DFT results

PBEsol predicts that Si: the Si(001) surface with 2 F and 2 O added, structure 4f9a40 has an E − E_start of -1.12 eV.

PBEsol gives MgO: MgO with 1 B, 1 O and 2 H added, and 2 Mg removed, in charge state −1, structure 402dd8 an E − E_start of -0.31 eV.

PBEsol gives SiC: 4H-SiC with 3 C added, in charge state +1, structure 6a2785 an E − E_start of -0.36 eV.

PBEsol predicts that HfO2: the (−111) surface of monoclinic HfO2 with 3 F and 3 H added, structure bc4e15 has an E − E_start of -1.24 eV.

PBEsol predicts that GaAs: the GaAs(110) surface with 1 O, 1 S and 2 H added, structure b249b5 has an E − E_start of -0.46 eV.

PBEsol gives InAs: the InAs(110) surface with 1 O and 1 Si added, structure d26f99 an E − E_start of -0.67 eV.